Simulation summary

1. In6GaP4As3 (space group No. 8), V_As× center (next to 1 Ga and 3 In), 42-atom supercell: r2SCAN meta-GGA mean outward relaxation of the nearest neighbours around the defect -0.241 Å, largest host-atom relaxation distance 0.445 Å
2. Pd5Ag2Bi (space group No. 12), Ag_Pd× center (next to 4 Ag, 2 Bi and 6 Pd), 32-atom supercell: r2SCAN meta-GGA mean outward relaxation of the nearest neighbours around the defect 0.013 Å, largest host-atom relaxation distance 0.079 Å
3. La2Zr2GeO9 (space group C2/m), neutral Zr-on-La antisite (14-fold site), 28-atom cell: r2SCAN meta-GGA (remark: doubtful: the result may have an error that comes from the set-up or the analysis) mean outward relaxation of the nearest neighbours around the defect -0.189 Å
4. Sr2Rh3PdGe4 (space group No. 115), V_Rh× center (5-fold site), 30-atom supercell: r2SCAN meta-GGA mean outward relaxation of the nearest neighbours around the defect -0.022 Å, largest host-atom relaxation distance 0.222 Å
5. Fr4AuCl3 (space group No. 65), Cl_Au× center, 32-atom supercell: r2SCAN meta-GGA mean outward relaxation of the nearest neighbours around the defect -0.061 Å, largest host-atom relaxation distance 0.066 Å
6. V8GaC4 (space group No. 2), v_V× center (site 4 of 4), 26-atom supercell: r2SCAN meta-GGA mean outward relaxation of the nearest neighbours around the defect -0.068 Å, largest host-atom relaxation distance 0.121 Å
7. Al5AsSb4 (space group No. 44), V_Sb× center (site 1 of 2), 50-atom supercell: r2SCAN meta-GGA mean outward relaxation of the nearest neighbours around the defect -0.284 Å, largest host-atom relaxation distance 0.908 Å
8. InAl3N4 (space group No. 6), V_N× center (site 3 of 8), 32-atom supercell: r2SCAN meta-GGA (remark: doubtful: the result may have an error that comes from the set-up or the analysis) mean outward relaxation of the nearest neighbours around the defect 0.095 Å
9. Mg2AuAg (space group No. 123), V_Ag× center, 32-atom supercell: r2SCAN meta-GGA mean outward relaxation of the nearest neighbours around the defect -0.057 Å, largest host-atom relaxation distance 0.057 Å
10. In2Ga3Al3P8 (space group No. 6), V_Al× center (site 1 of 3), 32-atom supercell: r2SCAN meta-GGA mean outward relaxation of the nearest neighbours around the defect -0.093 Å, largest host-atom relaxation distance 0.188 Å
11. Pd3Sn2S2 (space group No. 199), Sn_S× center, 28-atom supercell: r2SCAN meta-GGA mean outward relaxation of the nearest neighbours around the defect -0.021 Å, largest host-atom relaxation distance 0.313 Å
12. Pd3Au3Ag (space group No. 176), Au_Pd× center, 28-atom supercell: r2SCAN meta-GGA mean outward relaxation of the nearest neighbours around the defect 0.015 Å, largest host-atom relaxation distance 0.040 Å